the reaction Ni(Cp)* → Ni* + (Cp)* on Ni/Si-terminated NiSi(010) (axes b < a < c) was studied in rev-vdW-DF2, where its d_TS(Ni-C), breaking bond equals 2.64 angstrom, its magnitude of the imaginary frequency at the transition state in the rigid-slab approximation equals 138 cm^-1, its q_Bader(ads) at the TS equals -1.53 e and its ZPE correction to the forward barrier equals -0.06 eV.